Simulation summary

compound  method  remark  E_a from the adsorbed reactant [eV]
CH3CH2CH2C* → CH2CH2CH2C* + H* on Ru(0001)  rev-vdW-DF2  this method missed its lab check  0.65
Mo(CH3)I3(a) → MoI3(a) + CH3(a) on the molybdenum (110) surface  rev-vdW-DF2  this method missed its lab check; DFT didn't follow the whole path; the saddle is mainly another motion than the bond's breaking; further bonds break past the saddle  0.56